Simulation summary

We ran r²SCAN+rVV10 with HSE06 band edges on a Bi antisite on the Te site in monoclinic bismuth telluroiodide (BiTeI) in P2_1/m (remark: further charges may be stable) and found that its emission width at 300 K (electron capture at charge 0) is 0.24 eV.
We ran hybrid DFT (HSE06) on a (001) slab of monoclinic Ru2BiBa3O9 in C2/c (terminated by half a plane of Bi over O, from the bulk band edges) and found that its ionization energy is 4.13 eV.
When the (011) surface of SrAl2 in Imma (ending in Sr over Al) is calculated with DFT (r2SCAN), the surface energy is 0.65 J/m².
When BaGeOF4 in Pbcm is calculated with r²SCAN with HSE06 band edges (remark: only lower bounds), the n type limit below conduction band is 1.38 eV.
When a native S interstitial in monoclinic Zn3SeS2 in Cc (optimal growth conditions for forming the defect) is calculated with r²SCAN with HSE06 band edges, the formation energy with Fermi level at valence band top (charge +1) is 2.05 eV, the formation energy with Fermi level at valence band top (charge 0) is 2.70 eV and the formation energy with Fermi level at valence band top (charge -2) is 8.49 eV.
We ran r²SCAN+rVV10 on the (10-10) surface of Gd6FeBi2 in P-62m (ending in Gd over Bi) and found that its work function is 3.34 eV.
When an As antisite on the In site in tetragonal AlIn2As3 in I-4m2 is calculated with r²SCAN+rVV10 with HSE06 band edges, the transition level above valence band (+2/+1) is 0.11 eV, the transition level below conduction band (+2/+1) is 1.01 eV, the transition level above valence band (+1/0) is 0.52 eV and the transition level below conduction band (+1/0) is 0.60 eV.
We ran r²SCAN+rVV10 on a neutral Sr vacancy defect in monoclinic strontium triarsenide (SrAs3) in C2/m (Sr-rich) and found that its formation energy is 3.89 eV.
When a (110) slab of cubic In3La in Pm-3m (terminated by half a plane of In over LaIn) is calculated with DFT (r2SCAN), the tensile surface stress averaged over directions is 0.4 N/m.
We ran DFT (r2SCAN) on a (0001) slab of hexagonal AlZrPt2 in P6_3/mmc (terminated by Pt over Al and, on the other side, terminated by Zr over Pt) and found that its mean surface energy is 2.02 J/m² and its mean tensile surface stress averaged over directions is 0.7 N/m.
When a Se vacancy defect in triclinic SnAg2BaSeS3 in P1 (optimal growth conditions for forming the defect) is calculated with r²SCAN+rVV10 with HSE06 band edges (remark: further charges may be stable), the formation energy with Fermi level in mid gap is 1.20 eV.
When N replacing O complexed with an O vacancy defect in anatase titanium dioxide is calculated with hybrid DFT (HSE06) (remark: N_O–v_O(+7) may not be converged; a level of N_O–v_O may be missing), the binding energy (positive if they attract) (N_O(+5) + v_O(+2) → N_O–v_O(+7)) is -0.35 eV.